| crystal | space group | method | static dielectric constant |
|---|---|---|---|
| ScLiSe₂ | #160 | DFT (PBEsol) | 16 |